compound	space group	functional	remark	result
In4BSb5	Imm2	r²SCAN	-	cell volume per atom 31.2 Å³ per atom
Bi2ZnF8	C2/m	WC	-	electron band mass 1.61 m_0
In2CuLiTe4	I-42m	r²SCAN	-	electron band mass 0.11 m_0
Au2KCs3AsP	Pm	r²SCAN	-	cell volume per atom 34.6 Å³ per atom
NbVP2	P-3m1	PET-OMat-S (machine-learned potential)	-	elastic modulus C44 188.5 GPa; Poisson's ratio (Hill) 0.233; longitudinal sound velocity vl (polycrystalline) 7.149 km/s; shear sound speed (polycrystalline) 4.220 km/s; elastic Debye temperature θD 567.3 K
TlTa3	P4/mmm	HISS	without LO-TO splitting	top zone-centre optical mode 192 cm^-1
PbCdSe2	Pmc2_1	r²SCAN	-	hole effective mass (harmonic mean over directions) 0.608 m_0
Ga3Rh2Pd	P4/mmm	GGA-PBEsol	without LO-TO splitting	top zone-centre optical mode 232 cm^-1